Calculated properties

hybrid DFT (HSE06) run on intermetallic Y3Ag2Al (C2/m, No. 12) finished: electronic density of states near the Fermi level (within about 0.4 eV) = 0.578 states/eV per atom
OFR2 run on La3PdAl3Si2 (lanthanum palladium aluminum silicide) (P31m, No. 157), neutral Al_Si center, 27-atom supercell finished: electronic density of states near the Fermi level (within about 0.4 eV) = 0.488 states/eV per atom
vdW-DF2 run on C1 Ge5 Si6 (Pm, No. 6), H_Ge center (site 2 of 5), 1/20 substitution finished: electronic density of states near the Fermi level (within about 0.4 eV) = 0.144 states/eV per atom
BEEF-vdW run on monoclinic Nb6C5 finished: electronic density of states near the Fermi level (within about 0.4 eV) = 0.358 states/eV per atom
LDA+SOC run on Ta4AlB10 (P6/mmm) finished: electronic density of states near the Fermi level (within about 0.4 eV) = 0.261 states/eV per atom
DFT-PBEsol run on Cr3Si-type V3Ni, Al_Ni center, 1/8 substitution finished: electronic density of states near the Fermi level (within about 0.4 eV) = 1.261 states/eV per atom
DFT (r2SCAN) run on C1 N4 Nb3 V2 (P3m1, No. 156), Ta_Nb center (site 1 of 3), 1/12 substitution finished: electronic density of states near the Fermi level (within about 0.4 eV) = 0.380 states/eV per atom
HSE12 run on intermetallic Mg3Y3AgZn2 (P31m, No. 157) finished: electronic density of states near the Fermi level (within about 0.4 eV) = 0.568 states/eV per atom